{"formula": "gaseous CH2FCH=CH2", "case": "name: 3-fluoropropene", "xc": "ωB97M-V without VV10//ωB97X-D3(BJ)", "total dipole moment [D]": 1.76, "static isotropic electronic polarizability α_iso [Å3]": 6.02}